DFT results

1. AsO₄Ta (Pnna): r2SCAN meta-GGA electronic permittivity by r2SCAN 4.92
2. AlCuHg₂Te₄ (Pmn2₁): r2SCAN meta-GGA electronic permittivity by r2SCAN 10.87